Simulation summary

crystal, space group, system, method, remark, result
Hf4AuGaN2, P-6m2, "(11-20) surface, 6.4 Å film", r2SCAN, -, DOS near E_F (about ±0.2 eV) 0.556 states/eV per atom
Ba₂Al, #12, "(010) face, 9.1 Å film", HSE06, -, DOS near E_F (about ±0.2 eV) 0.895 states/eV per atom
Ta₄SiSe₈, #216, "(001) face, 5.2 Å film", rVV10, -, DOS near E_F (about ±0.2 eV) 0.631 states/eV per atom
BaLaAu₂Sn₂, #164, "(11-20) face, 9.6 Å film", r2SCAN, -, DOS near E_F (about ±0.2 eV) 0.421 states/eV per atom
TaMoS₃Se, #8, "ultrathin sheet, 2 layers", MVS, -, DOS near E_F (about ±0.2 eV) 0.450 states/eV per atom
Zr₃CoAl₃Sn₂, #189, "(10-10) face, 12.1 Å film", HSEsol, -, DOS near E_F (about ±0.2 eV) 0.330 states/eV per atom; electron spin polarization in an energy window around E_F 11.41 %; maximum spin magnetic moment on a single atom 1.235 Bohr magnetons
PdNiAu₆, #139, "(100) face, 10.1 Å film", LDA, doubtful, DOS near E_F (about ±0.2 eV) 0.642 states/eV per atom
NbVN2, Imm2, -, PBEsol, -, DOS near E_F (about ±0.2 eV) 0.160 states/eV per atom; average v_F 2.642 10⁵ m/s
Ti₅MnIr₆, #10, "(001) face, 13.2 Å film", HISS, not the ground state, DOS near E_F (about ±0.2 eV) 0.359 states/eV per atom; electron spin polarization in an energy window around E_F -20.89 %; maximum spin magnetic moment on a single atom 4.184 Bohr magnetons
MgLa₂Zn, #225, "(110) face, 8.0 Å film", PBEsol, -, DOS near E_F (about ±0.2 eV) 0.947 states/eV per atom
Mo₃Co₂NiSi₃, #156, -, r2SCAN, -, DOS near E_F (about ±0.2 eV) 0.552 states/eV per atom
TiPd2Zn3, P4mm, "(110) surface, 9.0 Å film", LDA, doubtful, DOS near E_F (about ±0.2 eV) 0.733 states/eV per atom